r2SCAN+U run on VAsO4 [Pnma, orthorhombic] finished: rigidity modulus = 56 GPa, Young's modulus (Y) = 141 GPa